Computed values

| compound | system | functional | remark | reaction energy for adsorption (negative if exothermic) [eV] |
|---|---|---|---|---|
| adsorbate-free InSb(110) | reaction InCH3(g) → InCH3* (adsorption of a growth species), lateral cell area of 1.80 nm² | RPBE//r²SCAN+rVV10 | not checked against measurements | -0.93 |